{"compound": "K₂PtF₆ (potassium hexafluoroplatinate(IV))", "space_group": "No. 147", "system": "Fᵢ[0], 27-atom host supercell", "method": "WC", "total spin moment per cell [Bohr magnetons]": 1, "largest single-site spin moment (m_max) [Bohr magnetons]": 0.425}
{"compound": "rutile nickel fluoride", "system": "S_{F}, -0.8% (001) epitaxial strain, dopant fraction 1/16", "method": "r2SCAN+rVV10", "total spin moment per cell [Bohr magnetons]": 1, "largest single-site spin moment (m_max) [Bohr magnetons]": 1.700}
{"compound": "GaAl5P6", "space_group": "P3m1", "system": "neutral Al vacancy (site 3 of 5), 36-atom cell", "method": "DFT-PBE", "remark": "doubtful", "total spin moment per cell [Bohr magnetons]": 0.926}
{"compound": "Li₃BN₂ (lithium boron nitride)", "space_group": "No. 141", "system": "Si_{N}, 1 out of 8", "method": "DFT-PBE", "remark": "doubtful", "total spin moment per cell [Bohr magnetons]": 0.500, "largest single-site spin moment (m_max) [Bohr magnetons]": 0.099}
{"compound": "Li₂MnCl₄", "space_group": "No. 69", "system": "V_{Cl}[0] (5-fold site), 28-atom host supercell", "method": "DFT-PBE", "remark": "doubtful", "total spin moment per cell [Bohr magnetons]": 0.071, "largest single-site spin moment (m_max) [Bohr magnetons]": 4.226}
{"compound": "YScTa₂O₈", "space_group": "No. 3", "system": "W_{Ta} (site 1 of 2), 1 out of 4", "method": "optB88-vdW", "total spin moment per cell [Bohr magnetons]": 1, "largest single-site spin moment (m_max) [Bohr magnetons]": 0.644}
{"compound": "InAlS₃", "space_group": "No. 161", "system": "Sn_{In}, 1 out of 6", "method": "DFT-PBE", "remark": "doubtful", "total spin moment per cell [Bohr magnetons]": 0.250, "largest single-site spin moment (m_max) [Bohr magnetons]": 0.061}
{"compound": "InGaAl2N4", "space_group": "Pm", "system": "neutral Al vacancy (site 2 of 2), 32-atom cell", "method": "DFT (LDA)", "total spin moment per cell [Bohr magnetons]": 3, "largest single-site spin moment (m_max) [Bohr magnetons]": 0.670}
{"compound": "GeSi₃", "space_group": "No. 8", "system": "V_{Si}[0] (site 1 of 9), 36-atom host supercell", "method": "DFT-r2SCAN", "remark": "doubtful: the moment doesn't fit the electron count, so bands are partly filled on this k-mesh", "total spin moment per cell [Bohr magnetons]": 0.825, "largest single-site spin moment (m_max) [Bohr magnetons]": 0.177}
{"compound": "Zn2SeTe", "space_group": "R3m", "system": "Bi substituting for Se, 14.3% Bi", "method": "DFT-PBE", "remark": "doubtful: the moment doesn't fit the electron count, so bands are partly filled on this k-mesh", "total spin moment per cell [Bohr magnetons]": 0.777, "largest single-site spin moment (m_max) [Bohr magnetons]": 0.170}
{"compound": "Ga₂AlN₃", "space_group": "No. 119", "system": "Ge_{N} (next to 4 Ga), 1 out of 15", "method": "DFT-PBE", "total spin moment per cell [Bohr magnetons]": 1, "largest single-site spin moment (m_max) [Bohr magnetons]": 0.132}
{"compound": "CdSeO3", "space_group": "Pnma", "system": "Sb substituting for Se, 25% Sb", "method": "DFT-r2SCAN", "total spin moment per cell [Bohr magnetons]": 1, "largest single-site spin moment (m_max) [Bohr magnetons]": 0.246}
{"compound": "Sr₂ZrTiO₆", "space_group": "No. 87", "system": "V_{Sr}[0], 30-atom host supercell", "method": "DFT-PBE", "remark": "doubtful", "total spin moment per cell [Bohr magnetons]": 1.994}
{"compound": "InAlO₃", "space_group": "No. 8", "system": "Sn_{In} (4-fold site), doped with 25% tin", "method": "DFT-PBEsol", "remark": "doubtful", "total spin moment per cell [Bohr magnetons]": 0.344, "largest single-site spin moment (m_max) [Bohr magnetons]": 0.069}
{"compound": "CdS (cadmium sulfide)", "space_group": "No. 160", "system": "N_{S} (site 3 of 7), doped with 4.76% nitrogen", "method": "DFT-PBE", "remark": "doubtful", "total spin moment per cell [Bohr magnetons]": 0.333, "largest single-site spin moment (m_max) [Bohr magnetons]": 0.122}
{"compound": "Ge3Si", "space_group": "P3m1", "system": "neutral Ge vacancy (site 4 of 9), 36-atom cell", "method": "DFT-r2SCAN", "remark": "doubtful: the moment doesn't fit the electron count, so bands are partly filled on this k-mesh", "total spin moment per cell [Bohr magnetons]": 0.600, "largest single-site spin moment (m_max) [Bohr magnetons]": 0.183}
{"compound": "PbCdPF", "space_group": "No. 129", "system": "Pb_{P}[0], 32-atom host supercell", "method": "r2SCAN+rVV10", "remark": "doubtful", "total spin moment per cell [Bohr magnetons]": 0.333, "largest single-site spin moment (m_max) [Bohr magnetons]": 0.060}
{"compound": "CsY₂CAs", "space_group": "No. 99", "system": "N_{C}, 1 out of 6", "method": "vdW-DF-C09", "remark": "doubtful", "total spin moment per cell [Bohr magnetons]": 0.002, "largest single-site spin moment (m_max) [Bohr magnetons]": 0.001}
{"compound": "Ba₂ZrSnO₆", "space_group": "No. 87", "system": "V_{Ba}[0], 30-atom host supercell", "method": "DFT-PBE", "remark": "doubtful: the moment doesn't fit the electron count, so bands are partly filled on this k-mesh", "total spin moment per cell [Bohr magnetons]": 1.102, "largest single-site spin moment (m_max) [Bohr magnetons]": 0.088}
{"compound": "Hf₃ZrO₈", "space_group": "No. 121", "system": "V_{Hf}[0] (site 2 of 2), 24-atom host supercell", "method": "DFT (LDA)", "total spin moment per cell [Bohr magnetons]": 4, "largest single-site spin moment (m_max) [Bohr magnetons]": 0.386}
{"compound": "LaH₂F", "space_group": "No. 191", "system": "V_{F}[0], 32-atom host supercell", "method": "DFT-PBEsol", "total spin moment per cell [Bohr magnetons]": 1, "largest single-site spin moment (m_max) [Bohr magnetons]": 0.045}
{"compound": "Al₆P₂AsSb₃", "space_group": "No. 25", "system": "Cd_{Al} (site 5 of 6), 1 out of 24", "method": "DFT-PBE", "remark": "doubtful", "total spin moment per cell [Bohr magnetons]": 0.144, "largest single-site spin moment (m_max) [Bohr magnetons]": 0.035}
{"compound": "HfZrO₄ (HZO)", "space_group": "No. 115", "system": "Cuᵢ[0], 24-atom host supercell", "method": "DFT (LDA)", "remark": "doubtful", "total spin moment per cell [Bohr magnetons]": 0.054, "largest single-site spin moment (m_max) [Bohr magnetons]": 0.005}
{"compound": "GaAlP₂", "space_group": "No. 115", "system": "Pᵢ[0], 32-atom host supercell", "method": "DFT-PBEsol", "remark": "doubtful", "total spin moment per cell [Bohr magnetons]": 0.926}
{"compound": "In₄P₂AsSb", "space_group": "No. 160", "system": "V_{P}[0] (site 2 of 2), 32-atom host supercell", "method": "DFT-HSE06", "remark": "doubtful", "total spin moment per cell [Bohr magnetons]": 0.245, "largest single-site spin moment (m_max) [Bohr magnetons]": 0.030}
{"compound": "MgCd₂ZnO₄", "space_group": "No. 6", "system": "V_{Mg}[0], 32-atom host supercell", "method": "PBE+D3(BJ)", "total spin moment per cell [Bohr magnetons]": 1.993, "largest single-site spin moment (m_max) [Bohr magnetons]": 0.313}
{"compound": "Pb₃S₂Se", "space_group": "No. 2", "system": "Se_{Pb}[0] (next to 5 S and 1 Se), 36-atom host supercell", "method": "DFT-r2SCAN", "remark": "doubtful: the moment doesn't fit the electron count, so bands are partly filled on this k-mesh", "total spin moment per cell [Bohr magnetons]": 1, "largest single-site spin moment (m_max) [Bohr magnetons]": 0.261}
{"compound": "wurtzite cadmium telluride", "space_group": "No. 186", "system": "Cd_{Te}[0], 36-atom host supercell", "method": "DFT-r2SCAN", "remark": "doubtful", "total spin moment per cell [Bohr magnetons]": 0.476, "largest single-site spin moment (m_max) [Bohr magnetons]": 0.038}
{"compound": "GaSb (gallium antimonide)", "system": "V_{Ga}[0], 32-atom host supercell", "method": "PBEsol+D3(BJ)", "remark": "doubtful", "total spin moment per cell [Bohr magnetons]": 0.008, "largest single-site spin moment (m_max) [Bohr magnetons]": 0.000}
{"compound": "TiBrCl", "space_group": "No. 129", "system": "V_{Ti}[0], 24-atom host supercell", "method": "DFT-PBEsol", "total spin moment per cell [Bohr magnetons]": 12, "largest single-site spin moment (m_max) [Bohr magnetons]": 1.575}
{"compound": "As₂Sb₂SeTe₅", "space_group": "No. 8", "system": "P_{Te} (site 3 of 5), 1 out of 15", "method": "DFT-PBE", "remark": "doubtful", "total spin moment per cell [Bohr magnetons]": 0.297, "largest single-site spin moment (m_max) [Bohr magnetons]": 0.019}
{"compound": "CdBe₄S₃Se₂", "space_group": "No. 160", "system": "Be_{S}[0] (site 1 of 3), 40-atom host supercell", "method": "DFT-PBEsol", "remark": "doubtful", "total spin moment per cell [Bohr magnetons]": 2}